When a substrate-free HfO2 film with a thickness of 5 cation layers, cut parallel to the (111) plane of the polar Pca21 crystal (polar axis c, 1×2 cell, with 3 × (OH⁻ added on the positive face and H⁺ added on the negative face) per 90 Å² cell) is calculated with r²SCAN+rVV10 (remark: not checked against measurements), the d_1,2 (cation layers numbered from the P+ surface) is 2.905 Å, the d_2,3 (cation layers numbered from the P+ surface) is 2.908 Å, the d_3,4 (cation layers numbered from the P+ surface) is 2.931 Å and the d_4,5 (cation layers numbered from the P+ surface) is 2.929 Å.

When a free-standing (100) slab of tetragonal (P42/nmc) Hf0.5Zr0.5O2 with 5 cation layers (indexed on a 3.6 × 3.6 × 5.2 Å cell, Hf and Zr in alternate planes, bare) is calculated with r²SCAN+rVV10 (remark: not checked against measurements), the vertical distance from cation layer 1 to cation layer 2, counted from the surface and averaged over the upper and lower faces is 1.349 Å and the vertical distance from cation layer 2 to cation layer 3, counted from the surface and averaged over the upper and lower faces is 2.003 Å.

When a substrate-free ZrO2 film with a thickness of 6 cation layers, cut parallel to the (001) plane of the polar Pca21 crystal (polar axis c, with 1 × (O replaced by N on the positive face and O replaced by F on the negative face) per 27 Å² cell) is calculated with r²SCAN+rVV10 (remark: not checked against measurements), the d_1,2 (cation layers numbered from the P+ surface) is 2.211 Å, the d_2,3 (cation layers numbered from the P+ surface) is 2.584 Å, the d_3,4 (cation layers numbered from the P+ surface) is 2.522 Å, the d_4,5 (cation layers numbered from the P+ surface) is 2.556 Å and the d_5,6 (cation layers numbered from the P+ surface) is 2.516 Å.